First-principles data

Within PBE linear response, mean field, SnFe₅ [F-43m] (transition: Curie) is found to have a Curie temperature TC in the mean-field approximation (linear-response method) of 1254 K.
D019 PtCo₃ (transition: Curie) was studied in PBE linear response, mean field, where its Curie temperature TC in the mean-field approximation (linear-response method) equals 1920 K.